When ScNpO3 in Pnma is calculated with r²SCAN, the distance to the next valence band of its spin is 0.00 eV.
We ran r2SCAN+rVV10 on orthorhombic FrCdCmSe$_3$ in Cmcm, #63 and found that its distance to the next valence band of its spin is 0.00 eV.
When AgCd2ZnF8 in P-1 is calculated with r²SCAN, the distance to the next valence band of its spin is 0.07 eV.
When monoclinic BaMnGaF$_7$ (barium manganese gallium fluoride) in C2/c, #15 is calculated with r2SCAN+U, the distance to the next valence band of its spin is 0.00 eV and the distance to the valence top of the other spin is 0.85 eV.